| Crystal | Symmetry | System | Method | Remark | Ionization potential [eV] |
|---|---|---|---|---|---|
| In3Ga3STe5 | Cm | isolated sheet, 1 layer | r²SCAN+D3(BJ) | doubtful | 5.39 |